First-principles data

Q: What does HSE06 on r2SCAN geometries give for a Zn atom (bonded to 4 O; 3.91 Å from the defect) at interstitial H (charge -1; as a hydroxyl; nearest metals Ga at 2.4 Å, Ga at 2.5 Å, Zn at 2.8 Å, Ga at 2.9 Å and Ga at 3.1 Å) in amorphous InGaZnO4 (remark: such values missed their lab check; a learned potential made the glass; metals trap two of the electrons, and in HSE06 such forms are almost never as stable as charge +1)?
A: The ⁶⁷Zn NQCC (C_Q) is 23.6 MHz.